Computed values

rVV10 run on TiMo in Cmmm finished: calculated band gap = 0.00 eV
rigid-ion Morse (force field) run on SnSiO4 in P-421m finished: volume = 10.1 Å³ per atom